Task: estimate the HISS result for a Si vacancy near the interface of pseudomorphic Si$_{0.5}$Ge$_{0.5}$ on Si(001) (0.7 Å into the Si from interface 1, at a site bonded to 1 Ge + 3 Si) (remark: one site in one model; one charge is only metastable; a nearby site is lower; a lower state of another sort isn't counted; the same calculation in HSE06 missed its lab check).
Answer: E$_{t}$ − E$_{v}$ (+1/0), Si$_{0.5}$Ge$_{0.5}$ -0.07 eV